We ran HSE on a neutral vacant tin site in Sn2Rb2O3 (R-3m) (28-atom cell) and found that its computed max. energy gap near E_F is 2.518 eV, its computed E_LUMO − E_HOMO is 0.203 eV, its total spin moment per cell is 0.000 Bohr magnetons and its highest spin magnetic moment among all atomic sites is 0.000 Bohr magnetons.

When a neutral vacant bromine site (site 1 of 3) in ZnNa2Br4 (Pnma) (28-atom cell) is calculated with PBEsol+D3, the total spin moment per cell is 1 Bohr magnetons and the highest spin magnetic moment among all atomic sites is 0.566 Bohr magnetons.